Formula; Theory; Remark; Migration barrier of the Nb vacancy (along [1-10]) [eV]; Migration barrier of the Nb vacancy (along [11-1]) [eV]; Migration barrier of the Nb self-interstitial (along [11-1]) [eV]
Nb self-diffusion along the Σ3 (112)[1-10] symmetric tilt grain boundary in bcc Nb; DFT-PBEsol; the same calculation in r2SCAN missed its lab check; 0.60; 0.38; 0.01